Within r2SCAN meta-GGA, a hydroxyl's O at interstitial H (charge -1; with two electrons trapped on metals) in amorphous In-Ga oxide (In:Ga = 1:1) (remark: such values missed their lab check; a learned potential made the glass; some sites may ionize in a larger cell; some sites aren't minima in HSE06; most sites include a lasting rearrangement of the glass; most sites are probably less stable than at charge +1) is found to have a magnitude of the ¹⁷O quadrupole coupling constant C_Q (e²qQ/h), mean of 7 sites bonded to 3 In of 4.96 MHz and a mean magnitude of the ¹⁷O quadrupolar coupling constant C_Q over the 7 sites coordinated by 1 In and 1 Ga of 6.22 MHz.

A hydroxyl's O at interstitial H (charge -1; with two electrons trapped on metals) in amorphous In-Ga oxide (In:Ga = 3:1) was studied in HSE06 on r²SCAN geometries (remark: such values missed their lab check; a learned potential made the glass; most sites may ionize in a larger cell; some sites aren't minima in HSE06; some sites include a lasting rearrangement of the glass; most sites are probably less stable than at charge +1), where its mean absolute ¹⁷O NQCC (C_Q) of 32 oxygen sites equals 5.41 MHz, its ¹⁷O C_Q magnitude (min of 32 sites) equals 1.40 MHz, its highest absolute value of C_Q(¹⁷O) across 32 sites equals 7.36 MHz, its site-to-site variation in the absolute ¹⁷O quadrupole coupling constant C_Q (1σ, 32 sites) equals 1.29 MHz, its magnitude of the ¹⁷O quadrupole coupling constant C_Q (e²qQ/h), mean of 13 sites bonded to 2 In equals 6.00 MHz and its mean magnitude of the ¹⁷O quadrupolar coupling constant C_Q over the 5 sites coordinated by 2 In and 1 Ga equals 5.85 MHz.

The O atom (of those within 4 Å) whose 1s level changes most at an O vacancy holding two H (charge 0) in In-Ga-O in the amorphous phase (In:Ga at. ratio 1:5) was studied in r2SCAN meta-GGA (remark: such values missed their lab check; a learned potential made the glass; some sites include a lasting rearrangement of the glass), where its mean absolute ¹⁷O NQCC (C_Q) of 8 oxygen sites equals 3.83 MHz, its ¹⁷O C_Q magnitude (min of 8 sites) equals 1.76 MHz, its highest absolute value of C_Q(¹⁷O) across 8 sites equals 5.48 MHz and its site-to-site variation in the absolute ¹⁷O quadrupole coupling constant C_Q (1σ, 8 sites) equals 1.51 MHz.

Within r2SCAN meta-GGA, the O atom (of those within 4 Å) whose 1s level changes most at interstitial H (charge -1) in InGaZnO<sub>4</sub> in a low-density amorphous state at 5.53 g/cm³ (remark: such values missed their lab check; a learned potential made the glass; some sites include a lasting rearrangement of the glass; most sites probably have a lower form) is found to have a mean absolute ¹⁷O NQCC (C_Q) of 32 oxygen sites of 3.67 MHz, a ¹⁷O C_Q magnitude (min of 32 sites) of 0.56 MHz, a highest absolute value of C_Q(¹⁷O) across 32 sites of 6.37 MHz and a site-to-site variation in the absolute ¹⁷O quadrupole coupling constant C_Q (1σ, 32 sites) of 1.41 MHz.

The O atom (of those within 4 Å) whose 1s level changes most at interstitial H (charge -1) in amorphous In-Ga oxide (In:Ga = 1:2) was studied in r2SCAN meta-GGA (remark: such values missed their lab check; a learned potential made the glass; some sites include a lasting rearrangement of the glass; most sites probably have a lower form), where its mean magnitude of the ¹⁷O quadrupolar coupling constant C_Q over the 4 sites coordinated by 2 In and 2 Ga equals 2.58 MHz and its mean magnitude of the ¹⁷O quadrupolar coupling constant C_Q over the 13 sites coordinated by 1 In and 2 Ga equals 4.91 MHz.